Hf2ZrPd4Si4 (C2/m, #12), neutral Hf(Pd), 33-atom cell, from the pure elements; DFT (PBEsol); formation energy E_f: 2.26 eV
AgGaSe2O8 (C2/m), neutral Ag-on-Ga antisite, 48-atom cell, from the pure elements; r2SCAN+D3(BJ)-ATM; formation energy E_f: 5.73 eV
Zn5Se3Te2 (R3m, #160), neutral Se(Te) (site 1 of 2), 40-atom cell, from the pure elements; PET-OMat-S (machine-learned potential); formation energy E_f: -0.53 eV
RhPtPd6 (P4/mmm), neutral Pd vacancy (next to 8 Pd and 4 Pt), 32-atom cell, from the pure elements; PET-MAD-S 1.6 (machine-learned potential); formation energy E_f: 1.57 eV